First-principles data

Q: What does PBEsol on HSE06 geometries give for the Si–Ge complex (SiZr–GeZr) in monoclinic zirconium oxide (charge +1, spin 1/2, about C1 symmetry, nucleus: Ge with 5 O at 1.80 to 1.93 Å, part of the defect, 4.77 Å from the atom with the most spin) (remark: the isotropic part lacks core polarization)?
A: The isotropic ⁷³Ge hyperfine coupling a is 0.12 MHz and the axial ⁷³Ge hyperfine coupling b (A∥ = a + 2b) is -0.04 MHz.

Task: estimate the rev-vdW-DF2 result for upward diffusion of subsurface oxygen at the Si/Ti-terminated (0001) facet of Ti₅Si₃ (least tightly bound of 5 adsorbed O per cell (10.4 per nm²), returning to its most stable surface site from its most stable site up to 2.15 Å below, with the others kept on the surface) (remark: not checked against measurements; the saddle leads to a state with another adatom moved).
Answer: overall barrier (without zero-point energy) 2.63 eV, zero-point correction to the barrier 0 eV and rate prefactor (300 °C) 5.3e+12 s⁻¹

Q: What does r2SCAN+rVV10 give for the etch step *Al + *NH + HCl(g) + H2O(g) → *Al-Cl + *NH-H + H2O(g) (HCl splitting its H-Cl bond over Al and NH, with H2O as the proton's relay) on AlN(101̄0) surface with one OH on every surface Al atom and one H on every surface N atom (0.93 nm² surface cell) (remark: not checked against measurements; a better way to the gas may need less; the surface is metastable, as it has a lower form)?
A: The desorption energy of the gaseous product is 0.52 eV.

Q: What does HSE06 ΔSCF on r2SCAN geometries give for an O atom (of a hydroxyl; neighbours In at 2.22 Å (which has 5 O), In at 2.30 Å (6 O), In at 2.38 Å (6 O); H at 0.980 Å; 0.98 Å from the defect) at interstitial H (charge +1; as a hydroxyl; nearest metals In at 2.4 Å, In at 2.6 Å, In at 2.7 Å, In at 2.9 Å and In at 3.0 Å) in amorphous In2O3 (remark: a learned potential made the glass; without the cell's charged background, about 0.2 eV higher per unit of positive charge)?
A: The core-level O 1s binding-energy shift (relative to its element's mean in the defect-free film) is 1.58 eV.

Task: estimate the RPBE result for interphase-boundary diffusion of Si along coincidence-matched Rh(111)/O-terminated α-quartz SiO₂(0001) (13:4 lattice match, 13.9° rotation, strains of -1.5% and -1.5% in SiO₂) (remark: the same calculation in r2SCAN missed its lab check; an idealized interface).
Answer: migration barrier of the pair of substitutional Si and a vacancy on Rh sites (along [-101]) 1.63 eV and migration barrier of the pair of substitutional Si and a vacancy on Rh sites (along [1-21]) 1.63 eV

Task: estimate the HSE06 (partly with r2SCAN force constants) + T-matrix and Boltzmann transport result for an interstitial Si atom (Siᵢ) in zinc-blende boron nitride (defect charge +2, concentration 1e20 cm⁻³, carrier-phonon scattering not included) (remark: the same calculation in r2SCAN missed its lab check on dopants that give free carriers; the defect's scattering is probably a little low; from a small supercell, whose images affect the defect strongly).
Answer: mean phonon-defect scattering rate (3 THz) 8.4 ns⁻¹, mean phonon-defect scattering rate (4 THz) 87 ns⁻¹, mean phonon-defect scattering rate (6 THz) 310 ns⁻¹, mean phonon-defect scattering rate (8 THz) 210 ns⁻¹, mean phonon-defect scattering rate (12 THz) 280 ns⁻¹ and mean phonon-defect scattering rate (16 THz) 240 ns⁻¹

Q: What does r2SCAN+rVV10 give for a single H₂S molecule on freestanding graphene with a pore formed by removing two fused rings (ten carbons) and capping each of the 8 edge atoms with one H (at the TS for diffusion through the layer) (remark: a lower path may be missing; within the noise)?
A: The harmonic wavenumber of the guest with the sheet held still (8th highest mode) is 97 cm-1 and the imaginary wavenumber along the path with the sheet held still is 76 cm-1.

Q: What does r2SCAN give for a Zn atom (bonded to 4 O and 1 H; to 4 O without the defect; 1.73 Å from the defect) at an O vacancy holding one H (charge -1; as H on metal; the missing O was bonded to 1 In, 1 Ga and 1 Zn; nearest metals Zn at 1.7 Å, In at 2.0 Å, Ga at 2.6 Å, Ga at 3.4 Å and Ga at 3.6 Å) in InGaZnO₄ (amorphous, quench rate = 3 K/ps) (remark: such values missed their lab check; a learned potential made the glass; metals trap two of the electrons, and in HSE06 such forms are almost never as stable as charge +1)?
A: The quadrupole coupling C_Q of ⁶⁷Zn is 18.5 MHz and the field-gradient asymmetry η is 0.41.

Q: What does r2SCAN + one-dimensional multiphonon theory with HSE06 coupling give for the vacancy–Na complex (VO–NaZn) in B4 zinc(II) oxide (spin-polarized, total moment 1 μB at charge state 0 and 0 μB at charge state -1) (remark: one charge is never the lowest (negative U); such values missed their lab check badly, and real capture can be far faster)?
A: The direct multiphonon capture cross-section at 300 K (electron capture at charge 0) is 9.8e-16 cm².

Q: What does r2SCAN give for (111) cleavage of cubic boron monoarsenide in F4̄3m (cleaved between atomic layers 2.07 Å apart, one surface B-terminated and the other As-terminated)?
A: The largest atomic magnetic moment (at a rigid opening of 1.4 Å) is 0.21 μB, the largest atomic magnetic moment (at a rigid opening of 1.9 Å) is 0.27 μB, the largest atomic magnetic moment (at a rigid opening of 2.6 Å) is 0.32 μB and the largest atomic magnetic moment (at a rigid opening of 3.6 Å) is 0.33 μB.

Q: What does ωB97M-V//r2SCAN+rVV10 give for the ligand transfer F* + AlCl(CH3)2 → Cl* + AlF(CH3)2, which hands Cl to a top Hf atom (originally bonded to 5 F and 3 O; already with 1 Cl in place of as many F) on fluorinated monoclinic HfO2(-111), with 18.3 F per nm² (1.31 nm² cell) (remark: not checked against measurements; the ligand ends on another atom; the starting surface has a lower form; the surface is metastable, as it has a lower form)?
A: The reaction energy (from the most strongly bound state found to the separated products) is 2.03 eV.

Task: estimate the r2SCAN with HSE06 band edges result for Re on Al's site in zinc-blende AlAs in F-43m (in the growth that favours it most, with chemical potentials relative to the elements of 0 eV for Re and -1.09 eV for Al) (remark: not checked against measurements).
Answer: formation energy with Fermi level at valence band top (charge +2) 1.69 eV, formation energy with Fermi level at valence band top (charge +1) 2.05 eV, formation energy with Fermi level at valence band top (charge 0) 2.89 eV, formation energy with Fermi level at valence band top (charge -1) 4.92 eV, formation energy with Fermi level at valence band top (charge -2) 7.59 eV and formation energy with Fermi level in mid gap 2.89 eV

Task: estimate the DD-RSH-CAM result for Re on Al's site in InAl3As4 in P-43m (an ordered alloy) (remark: spin-orbit coupling matters here, and is left out; less sure for a partly filled d or f shell; a charge may not be stable).
Answer: transition level above valence band (+2/+1) 0.25 eV and transition level below conduction band (+2/+1) 2.00 eV

Task: estimate the DD-PBE0 on HSE06 geometries result for the O–Si complex (Oᵢ–Si(La)) in A-lanthanum(III) oxide (charge +2, spin 1/2, about Cs symmetry, nucleus: Si with 4 O at 1.65 to 1.68 Å, part of the defect, 2.96 Å from the atom with the most spin) (remark: the isotropic part lacks core polarization).
Answer: isotropic ²⁹Si hyperfine coupling a 1.34 MHz and axial ²⁹Si hyperfine coupling b (A∥ = a + 2b) -0.41 MHz

Task: estimate the DD-PBE0 on HSE06 geometries result for a Re-on-Ga substitution (ReGa) in hexagonal gallium(III) nitride (charge +1, spin 1/2, about Cs symmetry, nucleus: Ga with 4 N at 1.94 to 1.98 Å, 3.28 Å from the atom with the most spin, mean of 2 alike) (remark: the isotropic part lacks core polarization).
Answer: isotropic ⁶⁹Ga hyperfine coupling a 41.2 MHz and axial ⁶⁹Ga hyperfine coupling b (A∥ = a + 2b) 3.51 MHz

Task: estimate the HSE06 on r2SCAN geometries result for an O atom (bonded to 1 In, 1 Ga and 1 Zn; 3.13 Å from the defect) at an O vacancy (charge 0; the missing O was bonded to 1 In, 1 Ga and 2 Zn; nearest metals Ga at 1.6 Å, Zn at 1.7 Å, In at 2.1 Å, Zn at 2.6 Å and Ga at 3.3 Å) in non-crystalline In–Ga–Zn oxide with [In]:[Ga]:[Zn] = 1:1:4 (remark: such values missed their lab check; a learned potential made the glass).
Answer: quadrupole coupling C_Q of ¹⁷O 4.07 MHz

Q: What does HSE06-D3(BJ)//r2SCAN+rVV10 give for the reaction Mn* + Cl* + C2H6(g) → Mn(C2H5)* + HCl(g) at a top Mn atom (originally bonded to 5 Cl) on MnCl2(10-14) (1.58 nm² cell) (remark: not checked against measurements)?
A: The reaction energy of the ligand's uptake is 2.71 eV.

Task: estimate the RPBE//rev-vdW-DF2 result for Mo(NH₃)Cl₅* → Mo(NH₂)Cl₅* + H* on the Mo/N-terminated β-Mo₂N(001) surface (remark: this method puts whole depositions too far uphill).
Answer: reaction energy (each species adsorbed separately) 0.17 eV

Task: estimate the DD-r2SCAN result for the H–Si complex (Hᵢ–Si(Al)) in alpha-aluminium oxide in R3̄c (total magnetic moment 1 μB for q = +1 and 0 μB for q = 0, metastable configuration at q = 0) (remark: one charge is never the lowest (negative U); such values missed their lab check).
Answer: vertical emission energy if radiative (electron capture at charge +1) 1.93 eV, vertical photoionization energy (electron release from charge 0) 7.20 eV, vertical emission energy if radiative (hole capture at charge 0) 2.95 eV and vertical photoionization energy (hole release from charge +1) 8.22 eV

Q: What does DD-PBE0 on HSE06 geometries give for Nb on Si's site in 4H-SiC in P63mc (4H polytype, charge 0, spin 1/2, on the quasi-cubic site of Si, about C1 symmetry, nucleus: C with 3 Si at 1.86 to 1.87 Å and 1 Nb at 2.12 Å, 2.12 Å from the atom with the most spin) (remark: not fully relaxed)?
A: The isotropic ¹³C hyperfine coupling a is -13.8 MHz, the axial ¹³C hyperfine coupling b (A∥ = a + 2b) is 1.21 MHz and the net spin on the atom (in its Voronoi cell) is 0.029 electrons.

Q: What does TASK give for interstitial H near the Al₂O₃/In₀.₅Ga₀.₅As(110) interface (0.3 Å into the amorphous Al2O3 from interface 2, the lower (110) face of In0.5Ga0.5As against Al2O3, bonded to 1 As at charge +1, bonded to 1 As at charge -1) (remark: one site in one model; shallow levels aren't counted)?
A: The stable charge with the Fermi level at the VBM of In0.5Ga0.5As is 1 e and the stable charge with the Fermi level at the CBM of In0.5Ga0.5As is 0.00 e.

Task: estimate the harmonic transition-state theory on RPBE//rev-vdW-DF2 result for the reaction Cu(iPr-amd)* + H* → Cu* + HiPr-amd* on Al/Cu-terminated θ-CuAl2(101) (HiPr-amd: N,N'-diisopropylacetamidine, iPr-amd: N,N'-diisopropylacetamidinate).
Answer: log10 of the forward rate constant in s⁻¹ (200 °C, per site at unit coverages) 0.6, log10 of the forward rate constant in s⁻¹ (300 °C, per site at unit coverages) 2.9, log10 of the forward rate constant in s⁻¹ (400 °C, per site at unit coverages) 4.5 and log10 of the backward rate constant in s⁻¹ (300 °C, per site at unit coverages) 2.1

Task: estimate the RPBE + defect scattering theory result for the vacancy–N complex (V(Ca)–Nᵢ) in cubic Al₂Ca in Fd3̄m (remark: not checked against measurements; a host atom left its site as it relaxed).
Answer: residual resistivity in the dilute limit 19.4 μΩ cm per at.%

Task: estimate the G0W0@ωB97X-D3(BJ)//ωB97X-D3(BJ) result for gaseous Ta(NtBu)Br2 (name: dibromo(tert-butylimido)tantalum) (remark: not checked against measurements).
Answer: binding energy of occupied level 13 (counted from the highest, with levels of like energy grouped) 15.4 eV, binding energy of occupied level 14 (counted from the highest, with levels of like energy grouped) 15.7 eV, binding energy of occupied level 15 (counted from the highest, with levels of like energy grouped) 17.9 eV, binding energy of occupied level 16 (counted from the highest, with levels of like energy grouped) 22.5 eV, binding energy of occupied level 17 (counted from the highest, with levels of like energy grouped) 23.0 eV and binding energy of occupied level 18 (counted from the highest, with levels of like energy grouped) 23.6 eV